crystal & symmetry & measured & theory & result \\
\hline
BiUO & P4/nmm, #129 & - & r2SCAN meta-GGA & ρ 11.93 g cm⁻³; ΔE vs. competing phases 92 meV/atom; cohesive energy 5.46 eV/atom; density of states at the Fermi energy 0.64 per eV per atom \\
Pr2OSe2 & P21/c & - & HSE06 hybrid DFT & ρ 6.32 g cm⁻³; ΔE vs. competing phases 7 meV/atom \\
Ir3Ga & I4/mmm, #139 & - & r2SCAN meta-GGA & ρ 18.96 g cm⁻³; ΔE vs. competing phases 67 meV/atom; cohesive energy 6.21 eV/atom; density of states at the Fermi energy 0.45 per eV per atom \\
GaHf2N3 & P21/m & - & r2SCAN meta-GGA & ρ 8.45 g cm⁻³; cohesive energy 6.33 eV/atom \\
TbNiZn & P-62m, #189 & - & r2SCAN meta-GGA & ρ 8.93 g cm⁻³; ΔE vs. competing phases 4 meV/atom; density of states at the Fermi energy 0.69 per eV per atom \\
GdCoGe & Pnma & - & r2SCAN meta-GGA & ρ 8.88 g cm⁻³; ΔE vs. competing phases 42 meV/atom; cohesive energy 4.78 eV/atom; density of states at the Fermi energy 0.71 per eV per atom \\
palmierite-type Ba3Nb2O8 & R-3m & - & r2SCAN meta-GGA & ρ 5.32 g cm⁻³; cohesive energy 6.37 eV/atom \\
Nd3Cu4Ge4 & Immm, #71 & - & r2SCAN meta-GGA & ρ 7.87 g cm⁻³; ΔE vs. competing phases 15 meV/atom; density of states at the Fermi energy 0.21 per eV per atom \\
Li2Pd & P6/mmm & - & r2SCAN meta-GGA & ρ 4.82 g cm⁻³; ΔE vs. competing phases -30 meV/atom; cohesive energy 2.76 eV/atom; density of states at the Fermi energy 0.23 per eV per atom \\
LaBiOSeS & P4/nmm, #129 & - & r2SCAN+rVV10 & ρ 6.63 g cm⁻³; ΔE vs. competing phases 36 meV/atom; cohesive energy 5.00 eV/atom \\
TiMo2AlC2 MAX phase & - & - & r2SCAN meta-GGA & ρ 6.67 g cm⁻³; ΔE vs. competing phases 5 meV/atom; cohesive energy 6.31 eV/atom; density of states at the Fermi energy 0.48 per eV per atom \\
CdBe3Se4 & I-42m & - & r2SCAN+rVV10 & ρ 4.85 g cm⁻³; ΔE vs. competing phases 52 meV/atom; cohesive energy 3.81 eV/atom \\
La2PO2 & P-1 & - & r2SCAN meta-GGA & ρ 5.19 g cm⁻³; cohesive energy 6.33 eV/atom \\
Mg3AlP3 & P21/c & - & r2SCAN meta-GGA & ρ 2.12 g cm⁻³; ΔE vs. competing phases 32 meV/atom; cohesive energy 3.47 eV/atom \\
pure-silica chabazite (SiO2) & R-3m, #166 & SiO2 (amorphous, fused quartz glass): density 2.2 g/cm³ (293 K); SiO2 (phase not stated): cohesive energy 1864.9 kJ/mol (standard enthalpy of atomization) & r2SCAN meta-GGA & ρ 1.51 g cm⁻³; ΔE vs. competing phases 21 meV/atom; cohesive energy 6.45 eV/atom \\
Ba2CdAs2 & Pmmn, #59 & - & r2SCAN meta-GGA & ρ 5.42 g cm⁻³; ΔE vs. competing phases 34 meV/atom; cohesive energy 3.30 eV/atom \\
NdMg2 & Fd-3m, #227 & - & r2SCAN meta-GGA & ρ 3.92 g cm⁻³; ΔE vs. competing phases 8 meV/atom; density of states at the Fermi energy 0.94 per eV per atom \\
NaTmS2 & R-3m & - & r2SCAN meta-GGA & ρ 4.86 g cm⁻³; ΔE vs. competing phases -175 meV/atom \\
PtW2Mo6Se16 & P3m1, #156 & - & r2SCAN+rVV10 & ρ 7.72 g cm⁻³; ΔE vs. competing phases 82 meV/atom; cohesive energy 4.70 eV/atom \\
BaLu2Te4 & Pnma, #62 & - & r2SCAN+rVV10 & ρ 6.98 g cm⁻³; ΔE vs. competing phases -43 meV/atom; cohesive energy 4.81 eV/atom \\
KH4F5 & I-42m, #121 & KH4F5 (scheelite type, I41/a): density 1.7 g/cm³ (single crystal, X-ray density, single-crystal X-ray diffraction) & r2SCAN+rVV10 & ρ 1.87 g cm⁻³; ΔE vs. competing phases 31 meV/atom; cohesive energy 3.47 eV/atom \\
ReAlSi & Cmcm & - & r2SCAN meta-GGA & ρ 9.95 g cm⁻³; ΔE vs. competing phases 49 meV/atom; cohesive energy 5.69 eV/atom \\
MgBi & R-3m, #166 & - & r2SCAN meta-GGA & ρ 6.65 g cm⁻³; ΔE vs. competing phases 52 meV/atom; cohesive energy 2.21 eV/atom; density of states at the Fermi energy 0.16 per eV per atom \\
BaPdSi3 & I4mm & - & DFT (PBE) & ρ 5.43 g cm⁻³; ΔE vs. competing phases -34 meV/atom; cohesive energy 4.36 eV/atom; density of states at the Fermi energy 0.37 per eV per atom \\
CsSbO3 & R-3, #148 & - & vdW-DF3-opt2 & ρ 5.36 g cm⁻³; ΔE vs. competing phases -13 meV/atom \\
K2SiAs2 & Ibam, #72 & - & r2SCAN+rVV10 & ρ 2.94 g cm⁻³; ΔE vs. competing phases -87 meV/atom; cohesive energy 3.14 eV/atom \\
Ti5Sn3H8 & P4/mmm, #123 & - & r2SCAN meta-GGA & ρ 5.53 g cm⁻³; ΔE vs. competing phases 31 meV/atom; cohesive energy 3.67 eV/atom; density of states at the Fermi energy 0.36 per eV per atom \\
Tl2Sn3O7 & P-1, #2 & - & r2SCAN meta-GGA & ρ 6.98 g cm⁻³; ΔE vs. competing phases 63 meV/atom; cohesive energy 4.34 eV/atom \\
Tb3SnC & Pm-3m, #221 & - & r2SCAN meta-GGA & ρ 8.56 g cm⁻³; ΔE vs. competing phases -30 meV/atom; density of states at the Fermi energy 0.39 per eV per atom \\
NiAsSe & P213, #198 & NiAsSe (jolliffeite, Pa-3): density 7.1 g/cm³ (calculated from X-ray cell) & r2SCAN meta-GGA & ρ 7.08 g cm⁻³; ΔE vs. competing phases -12 meV/atom; cohesive energy 3.66 eV/atom; density of states at the Fermi energy 0.52 per eV per atom \\
Tl2Sr3Pb2F12 & Cm, #8 & - & r2SCAN meta-GGA & ρ 6.15 g cm⁻³; cohesive energy 4.54 eV/atom \\
ScAlN2 & R-3m, #166 & - & r2SCAN meta-GGA & ρ 4.23 g cm⁻³; ΔE vs. competing phases 182 meV/atom; cohesive energy 6.02 eV/atom \\